Computed values

compound	system	functional	remark	result
Mo(cyclo[CCHCHCHCH]) adsorbed on Mo(110)	-	RPBE//rev-vdW-DF2	the same calculation in rev-vdW-DF2 missed its lab check	formation energy (against Mo(s), CH4(g) and H2(g)) 6.75 eV
Co(Me-amd) adsorbed on Co/Si-terminated CoSi(100)	Me-amd: N,N'-dimethylacetamidinate	rev-vdW-DF2	this method missed its lab check	formation energy (against Co(s), CH4(g), NH3(g) and H2(g)) 3.18 eV
H atom adsorbed on Ru(0001) at a H precoverage of 10.1 nm⁻²	1.59 nm² cell	optB88-vdW//rev-vdW-DF2	the same calculation in rev-vdW-DF2 missed its lab check on clean surfaces; the search may have missed a lower arrangement of the layer	formation energy (against H2(g)) -0.48 eV
Si2 adsorbed on Ni/Si-terminated NiSi(111)	-	r²SCAN+rVV10//rev-vdW-DF2	the same calculation in rev-vdW-DF2 missed its lab check; an adsorbate's atoms are at most weakly bonded to each other	formation energy (against SiH4(g) and H2(g)) -0.84 eV
adsorbed SiOCH(CH3)2 on Si-terminated C54-TiSi2(111)	-	r²SCAN+rVV10//rev-vdW-DF2	the same calculation in rev-vdW-DF2 missed its lab check	formation energy (against CH4(g), H2O(g), SiH4(g) and H2(g)) 1.38 eV
CH2C adsorbed on the N-terminated (10-11) surface of ε-TaN	-	r²SCAN+rVV10//rev-vdW-DF2	the same calculation in rev-vdW-DF2 missed its lab check	formation energy (against CH4(g) and H2(g)) 1.58 eV
Al(CH3)Br adsorbate on Al3Ta(110), Al-terminated	-	RPBE//rev-vdW-DF2	the same calculation in rev-vdW-DF2 missed its lab check	formation energy (against Al(s), HBr(g), CH4(g) and H2(g)) -0.89 eV
Al/Co-terminated CoAl(110) with adsorbed Co(PF3)4	-	r²SCAN+rVV10//rev-vdW-DF2	the same calculation in rev-vdW-DF2 missed its lab check; the slab's lower magnetic state isn't used	formation energy (against Co(s), HF(g), PH3(g) and H2(g)) -10.44 eV
Ir(hfac)(CO) adsorbed on Ir(211)	hfac: hexafluoroacetylacetonate	r²SCAN+rVV10//rev-vdW-DF2	the same calculation in rev-vdW-DF2 missed its lab check	formation energy (against Ir(s), CH4(g), H2O(g), HF(g) and H2(g)) 9.28 eV
BH on Rh(111)	-	RPBE//rev-vdW-DF2	the same calculation in rev-vdW-DF2 missed its lab check	formation energy (against BH3(g) and H2(g)) -1.61 eV
SiIOH on Si-terminated hexagonal MoSi2(10-11)	-	RPBE//rev-vdW-DF2	the same calculation in rev-vdW-DF2 missed its lab check	formation energy (against H2O(g), SiH4(g), HI(g) and H2(g)) -1.67 eV
oxygen vacancy in amorphous In–Ga–Zn–O (In:Ga:Zn = 1:3:6)	mean over 12 sites with 1 Ga + 3 Zn around the O site, Fermi level at the conduction band minimum, against ½O2	HSE06	a learned potential made the glass; not checked against measurements; some of its traps are shallow in r2SCAN, and may ionise in a larger cell	formation energy (charge 0) 3.76 eV